PbCdO3 in R-3 by r²SCAN -> lowest zone-center optical phonon frequency (negative if imaginary) 90.16 cm-1
Mg2Pb4S5Se in Pmm2 by GGA-PBEsol -> lowest zone-center optical phonon frequency (negative if imaginary) -94.61 cm-1
InCuNiHf in F-43m, (001) in-plane biaxial strain of -2% by HSE -> lowest zone-center optical phonon frequency (negative if imaginary) 133.9 cm-1
Al3NiNb2 in R-3m by PET-OMat-S (machine-learned potential) -> lowest zone-center optical phonon frequency (negative if imaginary) 123.9 cm-1
CdNaAgSiS4 in I-4 by r²SCAN -> lowest zone-center optical phonon frequency (negative if imaginary) 42.32 cm-1, relative permittivity ε_r (electronic contribution, averaged over directions) 4.836, directionally averaged long-wavelength refractive index 2.199, birefringence (n_e − n_o) -0.029
chalcopyrite MgSiN2 by GGA-PBEsol -> lowest zone-center optical phonon frequency (negative if imaginary) 292.0 cm-1, average κ_L at 300 K 57.06 W/m·K, 300 K lattice thermal conductivity (LTC) transverse to the c axis 59.32 W/m·K, lattice thermal conductivity κ_L along c at 300 K 52.55 W/m·K, directionally averaged lattice thermal conductivity at 300 K without isotope scattering 60.52 W/m·K; vs measured: MgSiN2 (Pna21): thermal conductivity = 23 W/(m K) (ceramic, 300 K)
Cd3BeS2Te2 in R3m by GGA-PBEsol -> lowest zone-center optical phonon frequency (negative if imaginary) 23.38 cm-1
V2InLuO8 in I-4m2 by HSE -> lowest zone-center optical phonon frequency (negative if imaginary) 56.82 cm-1
HfGeO4 in C2/m by GGA-PBEsol -> lowest zone-center optical phonon frequency (negative if imaginary) 79.60 cm-1, relative permittivity ε_r (electronic contribution, averaged over directions) 3.996, directionally averaged long-wavelength refractive index 1.999
Ir2Mo5Ti in P-4m2 by MACE-MPA-0 (machine-learned potential) -> lowest zone-center optical phonon frequency (negative if imaginary) 32.13 cm-1
Zn4Pt3Rh in P4/mmm, sheared by +1.5% between the [100] and [001] axes by r²SCAN -> lowest zone-center optical phonon frequency (negative if imaginary) 71.15 cm-1
Pb3Zn2BaS6 in C2/m by GGA-PBEsol -> lowest zone-center optical phonon frequency (negative if imaginary) -117.5 cm-1
MgGeN2 in R3m, +0.5% uniaxial deformation along [0001] by GGA-PBEsol -> lowest zone-center optical phonon frequency (negative if imaginary) 150.7 cm-1, average κ_L at 300 K 47.68 W/m·K, 300 K lattice thermal conductivity (LTC) transverse to the c axis 54.55 W/m·K, lattice thermal conductivity κ_L along c at 300 K 33.94 W/m·K, directionally averaged lattice thermal conductivity at 300 K without isotope scattering 53.70 W/m·K
Al3Cu3Ni2 in P-62m by SevenNet-l3i5 (machine-learned potential) -> lowest zone-center optical phonon frequency (negative if imaginary) 70.79 cm-1
W3NbGeSi7 in P4mm by PET-MAD-S 1.6 (machine-learned potential) -> lowest zone-center optical phonon frequency (negative if imaginary) 85.30 cm-1
ordered In0.75Ga0.25P in P3m1 by GGA-PBEsol -> lowest zone-center optical phonon frequency (negative if imaginary) 44.63 cm-1
Cu2ZnSnSe3S in Cm by GGA-PBEsol -> lowest zone-center optical phonon frequency (negative if imaginary) 58.22 cm-1
Si3Se4 in Pbam by r²SCAN (remark: doubtful: the cells may differ in a second way, such as a distortion that only some of them made, so their differences needn't come from the stated change) -> lowest zone-center optical phonon frequency (negative if imaginary) 22.33 cm-1
ordered In0.75Ga0.25P0.5Sb0.5 in R3m by r²SCAN -> lowest zone-center optical phonon frequency (negative if imaginary) 32.06 cm-1
ordered Cd0.25Zn0.75Se in Pmm2 by r²SCAN -> lowest zone-center optical phonon frequency (negative if imaginary) 46.75 cm-1, average κ_L at 300 K 7.819 W/m·K, directionally averaged lattice thermal conductivity at 300 K without isotope scattering 8.053 W/m·K
ScSi2 in P6/mmm by MACE-MPA-0 (machine-learned potential) -> lowest zone-center optical phonon frequency (negative if imaginary) 127.4 cm-1
Ga3AgSc2 in P3m1, lattice fixed to that of Sc2CuGa3 by MACE-MPA-0 (machine-learned potential) -> lowest zone-center optical phonon frequency (negative if imaginary) 107.9 cm-1
LiYPdGe in F-43m by SevenNet-0 (machine-learned potential) -> lowest zone-center optical phonon frequency (negative if imaginary) 111.7 cm-1
Zn2Pt2Ba in I4/mmm, sheared by +2.25% between the [100] and [001] axes by GGA-PBEsol -> lowest zone-center optical phonon frequency (negative if imaginary) 60.43 cm-1